Calculated properties

gas-phase dissociative electron attachment e⁻ + ZnCpCl → ZnCp + Cl⁻
functional: B2GP-PLYP-D3(BJ)//ωB97X-D3(BJ)
remark: not checked against measurements
thermodynamic threshold (T = 0 K): 0.78 eV

the gas-phase dissociative ionization e⁻ + GaBr3(CO) → GaBr2(CO) + Br⁺ + 2 e⁻
functional: B2GP-PLYP-D3(BJ)//ωB97X-D3(BJ)
remark: not checked against measurements
thermodynamic threshold (T = 0 K): 15.29 eV

the gas-phase ion-pair formation e⁻ + GeCl2(thf) → GeCl2⁻ + THF⁺ + e⁻, thf: tetrahydrofuran
functional: B2GP-PLYP-D3(BJ)//ωB97X-D3(BJ)
remark: not checked against measurements
thermodynamic threshold (T = 0 K): 8.77 eV

electron-induced heterolytic cleavage VOF3 → VOF2⁺ + F⁻ in the gas phase
functional: CCSD(T)//ωB97X-D3(BJ)
remark: not checked against measurements; some of this molecule's thresholds have a large triples correction
thermodynamic threshold (T = 0 K): 11.96 eV

gas-phase dissociative ionization e⁻ + WCp(CO)2(NO) → WCp(CO)(NO)⁺ + CO + 2 e⁻
functional: PBE0-D3(BJ)//ωB97X-D3(BJ)
remark: not checked against measurements
thermodynamic threshold (T = 0 K): 9.87 eV

ionizing electron–GeF(OH)3 collision producing GeF(OH)2 + OH⁺ + 2e in the gas phase
functional: B2GP-PLYP-D3(BJ)//ωB97X-D3(BJ)
remark: not checked against measurements
thermodynamic threshold (T = 0 K): 17.38 eV

gas-phase dissociative electron attachment e⁻ + InH(OEt) → InH + OEt⁻
functional: ωB97M-V//ωB97X-D3(BJ)
remark: not checked against measurements
thermodynamic threshold (T = 0 K): 0.21 eV

dissociative electron capture by gaseous SiF(NH2)3 to give Si(NH2)3⁻ and atomic fluorine
functional: PBE0-D3(BJ)//ωB97X-D3(BJ)
remark: not checked against measurements
thermodynamic threshold (T = 0 K): 6.17 eV

gas-phase dissociative electron attachment e⁻ + tmeda → (CH3)2NCH2CH2⁻ + NMe2, parent molecule: tetramethylethylenediamine
functional: PBE0-D3(BJ)//ωB97X-D3(BJ)
remark: not checked against measurements
thermodynamic threshold (T = 0 K): 3.02 eV

the gas-phase dissociative ionization e⁻ + BCl(OH2) → B(OH2) + Cl⁺ + 2 e⁻
functional: r²SCAN-D4//ωB97X-D3(BJ)
remark: not checked against measurements
thermodynamic threshold (T = 0 K): 18.02 eV

gas-phase electron–WCl5(NH2) collision process yielding the WCl4(NH2)⁺ fragment ion, a neutral Cl atom and 2 free electrons
functional: ωB97M-V//ωB97X-D3(BJ)
remark: not checked against measurements
thermodynamic threshold (T = 0 K): 10.22 eV

gas-phase negative ion formation via e⁻ + In(O)H → InO + H⁻
functional: r²SCAN-D4//ωB97X-D3(BJ)
remark: not checked against measurements
thermodynamic threshold (T = 0 K): 1.85 eV

gas-phase dissociative electron attachment e⁻ + RhCp2 → RhCp⁻ + Cp
functional: r²SCAN-D4//ωB97X-D3(BJ)
remark: not checked against measurements
thermodynamic threshold (T = 0 K): 3.06 eV

AlH⁻ + H2O channel of dissociative attachment to AlH(OH2) in the gas phase
functional: PBE0-D3(BJ)//ωB97X-D3(BJ)
remark: not checked against measurements; a structure keeps a stray imaginary mode
thermodynamic threshold (T = 0 K): 0.08 eV

gas-phase electron–SiFI collision process yielding the SiF⁺ fragment ion, a neutral I atom and 2 free electrons
functional: ωB97M-V//ωB97X-D3(BJ)
remark: not checked against measurements
thermodynamic threshold (T = 0 K): 10.24 eV

gas-phase dissociative ionization e⁻ + (CH2SiH3)2 → CH2SiH3⁺ (rearranged) + CH2SiH3 + 2 e⁻, parent molecule: 1,4-disilabutane
functional: CCSD(T)//ωB97X-D3(BJ)
remark: not checked against measurements
thermodynamic threshold (T = 0 K): 10.51 eV

the gas-phase dissociative ionization e⁻ + ZrFCl → ZrF⁺ + Cl + 2 e⁻
functional: CCSD(T)//ωB97X-D3(BJ)
remark: not checked against measurements
thermodynamic threshold (T = 0 K): 11.90 eV

gas-phase dissociative ionization e⁻ + InCl2(OtBu) → InCl2⁺ + OtBu + 2 e⁻
functional: B2GP-PLYP-D3(BJ)//ωB97X-D3(BJ)
remark: not checked against measurements
thermodynamic threshold (T = 0 K): 11.24 eV

the gas-phase dissociative electron attachment e⁻ + ZnMe(SH) → ZnMe + SH⁻
functional: r²SCAN-D4//ωB97X-D3(BJ)
remark: not checked against measurements
thermodynamic threshold (T = 0 K): 1.44 eV

electron-induced heterolytic cleavage CF3CF2CH3 → CH3CF2CF2⁺ + F⁻ in the gas phase, parent molecule: 1,1,1,2,2-pentafluoropropane
functional: PBE0-D3(BJ)//ωB97X-D3(BJ)
remark: not checked against measurements
thermodynamic threshold (T = 0 K): 10.58 eV

gas-phase dissociative ionization e⁻ + SiMe3(nBu) → SiMe3 + nBu⁺ (rearranged) + 2 e⁻
functional: r²SCAN-D4//ωB97X-D3(BJ)
remark: not checked against measurements
thermodynamic threshold (T = 0 K): 10.56 eV

gas-phase dissociative ionization e⁻ + Si(NEt2)(OMe)2 → Si(NEt2)(OMe) + OCH3⁺ (rearranged) + 2 e⁻
functional: B2GP-PLYP-D3(BJ)//ωB97X-D3(BJ)
remark: not checked against measurements
thermodynamic threshold (T = 0 K): 9.96 eV

dissociative electron capture by gaseous ZnClI to give ZnCl⁻ and atomic iodine
functional: PBE0-D3(BJ)//ωB97X-D3(BJ)
remark: not checked against measurements
thermodynamic threshold (T = 0 K): 1.18 eV

gas-phase dissociative ionization e⁻ + TaCl3(OiPr) → TaCl3 + OiPr⁺ (rearranged) + 2 e⁻
functional: r²SCAN-D4//ωB97X-D3(BJ)
remark: not checked against measurements; a ground state's spin is unsure
thermodynamic threshold (T = 0 K): 10.25 eV